According to RPBE//r2SCAN+rVV10, the etch reaction ZrF4(s) + 3 Hacnac(g) → ZrF(acnac)3(g) + 3 HF(g) (acnac = 4-iminopent-2-en-2-olate) of bulk ZrF4 (C2/c) (remark: only r2SCAN+rVV10 has a lab check's verdict) has a net reaction energy per atom removed of 2.04 eV.
At the binary-encounter-Bethe (BEB) theory on G0W0 levels//ωB97X-D3(BJ) level, gaseous SrS (name: strontium monosulfide) (remark: not checked against measurements) shows an incident electron energy at maximum ionization cross section of 35 eV.
At the ωB97M-V//ωB97X-D3(BJ) level, the gas-phase dissociative electron attachment e⁻ + ZrH(vinyl)3 → ZrH(vinyl)2⁻ (rearranged) + C2H3 (remark: not checked against measurements; a ground state's spin is unsure) shows a minimum energy thermochemically required for the reaction at 0 K of 2.92 eV.
At the DD-r2SCAN level, the complex formed by an Al substitutional on Si and a vacancy on the O sublattice in sinoite (Si$_2$N$_2$O) (charge-state-specific ground-state geometry) (remark: not checked against measurements) shows a lowest eigenvalue of the elastic dipole tensor in charge state -1, with the Fermi level at the VBM (positive for lattice expansion) of -4.7 eV, a middle eigenvalue of the elastic dipole tensor, charge state -1, E$_F$ at the valence band maximum (positive for lattice expansion) of 2.3 eV and an elastic dipole tensor, max. principal value (q = -1, E$_F$ at VBM, > 0 for expansion) of 5.6 eV.
At the LAK on r2SCAN geometries level, an O atom (bonded to 2 In and 1 Zn; 3.39 Å from the defect) at two interstitial H from a split H2 (charge 0; as one H on metal and a hydroxyl; the metals nearest to either H are Zn at 1.7 Å, Zn at 1.8 Å, In at 2.7 Å, Zn at 2.7 Å and Zn at 2.7 Å) in amorphous InGaZnO_x (In/Ga/Zn molar ratio 5/1/6) (remark: such values missed their lab check; a learned potential made the glass) shows a ¹⁷O QCC (C_Q) of 5.07 MHz.
At the r2SCAN+rVV10 level, a freestanding (111)-oriented ZrO$_2$ thin film 6 cation layers thick, cut from the ferroelectric orthorhombic Pca2_1 phase (P along [001], 1×2 supercell, 2 each of OH⁻ on the (+) polar surface and H⁺ on the (−) polar surface, Zr-site doping with 2 Al plus 1 O vacancy per 92 Å² supercell, Al in cation layer 1 counted from the (−) surface) (remark: not checked against measurements; includes a lasting rearrangement of the host) shows an effective coordination number averaged over Al sites of 4.4, an average bond length around aluminum of 1.836 Å, an average Bader effective charge of Al of 2.49 e, a closest Al···Al contact distance of 3.07 Å, a shortest Al–vacancy distance d(Al–V_O) of 2.54 Å and an average change in bond vectors far from the dopants of 0.00 Å.
According to DD-PBE0 on HSE06 geometries, Sc on Al's site next to Ti on Al's site in wurtzite AlN (P63mc) (charge -1, spin 1, about Cs symmetry, nucleus: Sc with 4 N at 2.05 to 2.09 Å, part of the defect, 2.85 Å from the atom with the most spin) has a site spin magnetisation (Voronoi-cell integration) of 0.199 electrons.
According to PBE0-D3(BJ)/SMD//B3LYP-D4, the Si–Ge bond oxidation reaction between SiH$_2$(OH)-GeH$_3$ (cluster representation of SiGe) and the aqueous H$_2$O$_2$/NH$_3$ system (1 mol dm⁻³ preassociated etchant, 3 further water molecules treated explicitly, oxidation in more than one elementary step) (remark: this method missed its lab check) has a ΔG of the reactant complex vs. separated reactants (25 °C) of 11.3 kJ/mol, a Gibbs free energy of the first transition state (Si-O bond formation and H transfer) relative to the separated reactants at 25 °C of 33.1 kJ/mol, a Gibbs energy of the addition intermediate at 25 °C measured from the isolated reactants of 24.4 kJ/mol, a relative Gibbs energy of TS2 at 25 °C (forming Ge–O, breaking Si–Ge and O–O, transferring H, separated reactants = 0) of 35.7 kJ/mol and a G$_{rel}$ of the product complex (25 °C, reference: infinitely separated reactants) of -424.7 kJ/mol.
At the PBE0-D3(BJ)/SMD//B3LYP-D4 level, H$_3$O⁺-mediated acid hydrolysis of Si(OH)$_3$-F at the silicon–fluorine bond in aqueous media (associative pathway, 6 additional explicit waters, etchant concentration 1 mol/L) (remark: this method missed its lab check; in ωB97M-V/SMD it lies below a neighboring minimum, so is no barrier from that side; probably too high, as the hydronium must stay beside the bond) shows a ΔG of TS2 vs. separated reactants (H transfer, 25 °C) of 46.6 kJ/mol.
According to DFT-HSE06, (CO)_S defect in isolated 1L 1T-HfS$_2$ (remark: the same atoms are lower as another defect; not checked against measurements) has a formation energy when neutral (from graphite, O2 gas and α-S) of 1.75 eV.
According to PBEsol ΔSCF on r2SCAN+rVV10 geometries, a Cl atom (bonded to Mo, and to Ir of the surface; Cl-Mo 2.54 Å, Cl-surface Ir 2.41 Å) of intact adsorbed MoOCl4 on Ir(111), with a quarter layer of O in fcc hollows (2×2) (coverage 0.98 per nm²) (remark: not checked against measurements; at best metastable, as a reacted form is lower) has a Cl 2p3/2 binding energy shift relative to Cl bonded to Mo in gas-phase MoOCl$_4$ (work function of the adsorbate-free surface added) of -1.81 eV.
According to r2SCAN+rVV10, the reaction Zn-O + H2 → Zn-H + H-O of one molecule with one Zn-O bond in vitreous Zn$_2$SiO$_4$ (for one 3.4 Å bond chosen for a low-energy transition state, attacked Zn bonded to 3 O, leaving O bonded to 1 Si and 1 Zn at 107° and 120° to that bond) (remark: a learned potential made the glass; other bonds change too; counted from a lower form of the glass) has a ZPE(pre-reaction complex) − ZPE(free molecule) − ZPE(empty glass) of 0.13 eV.
At the PBEsol ΔSCF on r2SCAN+rVV10 geometries level, an F atom (bonded to C) of intact adsorbed CF2 on Ru(0001), with a quarter layer of O in hcp hollows (2×2) (coverage 0.99 per nm²) (remark: not checked against measurements; at best metastable, as a reacted form is lower) shows a F 1s binding energy shift relative to F bonded to C in gas-phase CF$_2$ (work function of the adsorbate-free surface added) of -4.31 eV.
According to DFT-HSE06, a Nb substitutional on Dy in cubic Dy$_2$O$_3$ (Wyckoff 8a site, 6-fold coordinated by O, mean neighbour distance 2.28 Å) has a minimum Nb–O interatomic distance in charge state -1 of 2.30 Å and a niobium displacement from the lattice site in the -1 charge state of 0.01 Å.
At the r2SCAN+rVV10 level, a single Co adatom on Cu(111) with Sb in a quarter of its top layer (remark: the added element's arrangement is assumed) shows a ΔE for adatom–surface atom exchange of -0.929 eV.
According to r2SCAN ΔSCF on r2SCAN+rVV10 geometries, a surface W atom (bonded to 10 W, and to O of the adsorbate; 0.1 Å above the adsorbate-free surface's top heavy atom) beside intact adsorbed H2O on bare W(110) slab (θ = 0.88 nm⁻²) (remark: its lab check passed, but had no case like this) has a W 4f7/2 binding energy (referenced to the Fermi level, calibrated to one measured line) of 31.40 eV, a W 4f7/2 core-level shift with respect to the substrate line of 0.01 eV, an initial-state W 4f7/2 chemical shift referenced to the substrate signal of 0.16 eV and a W 4f7/2 final-state shift vs. the substrate line of -0.15 eV.
At the RPBE level, C_i at the NiAl(110)/w-AlN(000$\bar{1}$) (N-terminated) commensurate interface (one solute atom per 0.93 nm², with AlN strained 3.7% and -2.7% to fit a 8:11 surface-cell match at 12.4° rotation) (remark: the same calculation in r2SCAN missed its lab check; an idealized interface, with no sites tried inside the AlN; the conductor would break within itself first) shows a free-surface minus interface segregation energy per solute atom (Rice-Wang, negative = embrittling), with the solute on the NiAl fracture surface of -0.03 eV.
At the PBEsol on HSE06 geometries level, the complex formed by a Si substitutional on Al and a H interstitial defect in θ-Al$_2$O$_3$ (charge +1, spin 1/2, on the Al site with 4 O at a mean 1.77 Å, about C1 symmetry, nucleus: O with 1 Si at 1.66 Å and 2 Al at 1.91 to 1.96 Å, 2.16 Å from the atom with the most spin) (remark: this charge is never the stable one) shows an isotropic ¹⁷O hyperfine constant A$_{iso}$ of -53.2 MHz, an A$_{dip}$(¹⁷O) (A∥ = A$_{iso}$ + 2A_dip) of -10.1 MHz and a site spin magnetisation (Voronoi-cell integration) of 0.061 electrons.
According to RPBE//rev-vdW-DF2, the reaction Hf(MeCp)2* → Hf(cyclo[C(CH2)CHCHCHCH])(MeCp)* + H* on Si-terminated HfSi(210) (axes b < c < a) (remark: the barrier may be too low, as DFT didn't follow the whole path) has an E$_{TS}$ − E$_{IS}$, with the adsorbed reactant as initial state of 0.65 eV.
According to DD-PBE0 on r2SCAN geometries, Ga_i in Si-rich a-SiN:H with 13 at.% H (charge state q = 0, lowest-energy site per supercell, averaged over supercells) (remark: not checked against measurements; the glass is a bond-switching model) has a solution energy relative to a free Ga atom of -0.73 eV.
At the HISS level, the complex formed by an In substitutional and a Pt substitutional in diamond cubic Si (total spin moment of 1 μB in the 0 charge state and 0 μB in the -1 charge state) (remark: such values missed their lab check) shows a ΔE$_{rel}$ at q = 0, initial geometry q = -1 of 0.17 eV, a mean number of phonons emitted (Huang–Rhys factor) on relaxing in charge state 0 from the charge -1 geometry of 13, an effective vibrational energy ħΩ of the charge 0 state along the 0/-1 configuration coordinate of 13 meV, a ΔE$_{rel}$ at q = -1, initial geometry q = 0 of 0.20 eV, a mean number of phonons emitted (Huang–Rhys factor) on relaxing in charge state -1 from the charge 0 geometry of 14 and an effective vibrational energy ħΩ of the charge -1 state along the 0/-1 configuration coordinate of 14 meV.
According to r2SCAN+rVV10, O/Al(100) (single adatom) (remark: not checked against measurements; one such structure, met by chance) has an adsorption energy from the isolated gas-phase atom, surface-incorporated or rearranged configuration of -6.913 eV.
At the DFT-HSE06 level, substitutional F at the O site in a-InGaZnO with In:Ga:Zn = 2:1:3 (remark: a learned potential made the glass; not checked against measurements; a lower hop is often missed; one hop doesn't show how mobile it is) shows a site-to-site σ of the lowest single-hop barrier, F moving in charge state +1 of 0.79 eV.
According to PBEsol on HSE06 geometries, a Si substitutional on B in h-BN (P6$_3$/mmc, hexagonal) (at the measured lattice, charge 0, spin 1/2, about C3v symmetry, nucleus: B with 3 N at 1.43 to 1.46 Å, 2.63 Å from the atom with the most spin, mean of 6 alike) has an isotropic hyperfine parameter a for ¹¹B of -1.32 MHz, a dipolar hyperfine coupling T of ¹¹B (A∥ = a$_{iso}$ + 2T) of -0.75 MHz, a ¹¹B quadrupolar coupling constant C$_Q$ of 3.40 MHz and a site spin magnetisation (Voronoi-cell integration) of 0.010 electrons.
At the DFT-r2SCAN level, an excess Ti atom dissolved in porous OSG (SiCOH) at two methyl groups per three Si (charge state q = +2, lowest-energy site per supercell, averaged over supercells) (remark: this method missed its lab check; the glass is a bond-switching model) shows a shortest interatomic distance from Ti of 2.19 Å.
According to HISS, a vacancy of Ti in tetragonal SrTiO3 (I4/mcm) (net spin 1 μB at charge -1 and 0 μB at charge -2, in a metastable form at charge -1) (remark: one charge is never the lowest (negative U); depends on the cell's size; may include a distortion of the host itself; such barriers missed their lab check, and real ones can be far lower) has a height of the crossing point above the initial-state minimum in the configuration coordinate diagram, electron capture at q = -1 of 0.25 eV.
At the harmonic transition-state theory on r2SCAN+rVV10//rev-vdW-DF2 level, splitting of HCOOH* into HCO* and OH* on the (321) face of molybdenum with preadsorbed chlorine at 7.2 × 10¹⁴ cm⁻² (periodic surface cell of 1.11 square nanometres) (remark: the same calculation in rev-vdW-DF2 missed its lab check on clean surfaces' barriers) shows a log10 k$_b$ (s⁻¹ per site, unit coverages) at 300 °C of -5.8.
At the r2SCAN+rVV10 level, SiH3(NMe2) adsorbed on hydroxylated MgO(111), with 13.1 bridging OH per nm² (coverage 1.09 × 10¹⁴ cm⁻², molecular state) shows a surface deformation energy of 0.01 eV, a deformation energy of the adsorbate of 0.00 eV, an interaction energy (E$_{int}$) of the distorted fragments, adsorbate and surface of -0.47 eV and a nonlocal dispersion contribution to the adsorption energy of -0.28 eV.
According to HSE06 on r2SCAN geometries, an In atom (bonded to 5 O; 3.82 Å from the defect) at an O vacancy (charge +2; the missing O was bonded to 3 Ga; nearest metals Ga at 1.7 Å, Ga at 2.3 Å, Ga at 2.3 Å, Ga at 3.4 Å and Ga at 3.6 Å) in amorphous InGaZnO_x (In/Ga/Zn molar ratio 1/4/1) (remark: such values missed their lab check, which had only other elements; a learned potential made the glass) has a quadrupole coupling constant C_Q of ¹¹⁵In of -368 MHz.
At the DFT-r2SCAN level, an O atom (bonded to 3 Zn; to 4 Zn without the defect; 2.36 Å from the defect) at an O vacancy (charge +2; the missing O was bonded to 4 Zn; nearest metals Zn at 2.1 Å, Zn at 2.6 Å, Zn at 2.7 Å, Zn at 2.8 Å and Zn at 3.4 Å) in amorphous Ga-Zn oxide (Ga:Zn = 1:5) (remark: such values missed their lab check; a learned potential made the glass) shows a ¹⁷O QCC (C_Q) of 2.91 MHz and a η$_Q$ of 0.44.
According to r2SCAN+rVV10, the reaction C(CH3)3* → H* + CH2C(CH3)2(g) (β-hydride elimination; the group's β H atom goes to the In atom that bore the alkyl) at two bonded surface atoms (In-C(CH3)3 and bare P) on otherwise clean InP(111)A with the 2×2 reconstruction (1.80 nm² simulation cell) has a ZPE contribution to the reaction energy, taken to the separated products of -0.17 eV.
At the DFT (LDA) level, a (111)-oriented BaTiO$_3$/CaTiO$_3$ perovskite superlattice (cation planes per layer: 3 and 1 alternating, stress: 0, space group: P1, axes: pseudocubic, a ≤ b ≤ c) (remark: not checked against measurements; the cell is polar, so this may be a frozen ferroelectric's response) shows an ionic polarization calculated from formal charges of 26.9 μC cm⁻².